Simulation summary

Task: estimate the SG4 result for orthorhombic TiNbNi in Ima2.
Answer: D(E) averaged from about 0.4 eV below to about 0.4 eV above EF 1.140 states/eV per atom

Task: estimate the r²SCAN result for tetragonal Ca2AuGa in P4/mmm.
Answer: bulk modulus B0 48 GPa

Task: estimate the HSE result for tungsten-site molybdenum (MoW) in tetragonal Ti3WAl2 in P4/mmm (1 in every 4 substituted).
Answer: D(E) averaged from about 0.4 eV below to about 0.4 eV above EF 0.435 states/eV per atom

Task: estimate the HSE result for a (110)-oriented surface of cubic YbHg in Pm-3m (10.4-Å-thick slab).
Answer: calculated energy gap 0.0 eV

Task: estimate the r²SCAN result for monoclinic ordered Cd0.5Zn0.5Se in C2.
Answer: lattice parameter a 5.881 angstrom, b-axis length 17.78 angstrom and c-axis lattice parameter 5.883 angstrom

Task: estimate the DFT-LDA result for a (001) film of CdSn4Se5 (about 15 Å thick ({100} on the underlying cubic axes), with Te for the outermost Se) (remark: doubtful).
Answer: workfunction 4.4 eV

Task: estimate the GGA-PBEsol result for Al substituting for Ga in Ta4GaP in P4/mcc (1 in 4).
Answer: D(E) averaged from about 0.4 eV below to about 0.4 eV above EF 0.542 states/eV per atom

Task: estimate the HSEsol result for monoclinic CuHg2BS4 in C2.
Answer: calculated energy gap 1.2 eV

Q: What does GGA-PBEsol give for a (100) slab of CaFeNiAs2 (about 8 Å thick, with antimony in place of the outermost arsenic)?
A: The average nearest-neighbor distance is 2.433 angstrom, the z_max − z_min of the atomic positions is 7.105 angstrom and the nearest-neighbor distance between a substituted site and the rest of the film is 2.491 angstrom.

Task: estimate the GGA-PBEsol result for tetragonal V8Ni in I4/mmm.
Answer: wavenumber of the lowest-lying optical phonon at the Brillouin zone centre (negative if imaginary) 168.3 1/cm

Task: estimate the GGA-PBEsol result for magnesium-site cadmium (CdMg) in tetragonal Mg2ZnGa9 in P4/mmm (1 in every 4 substituted).
Answer: D(E) averaged from about 0.4 eV below to about 0.4 eV above EF 0.361 states/eV per atom

Task: estimate the DFT-LDA result for monoclinic Ca2Ni2Ge in C2/c (remark: doubtful: it includes the strain energy of another functional's geometry).
Answer: E_f -0.5 eV atom⁻¹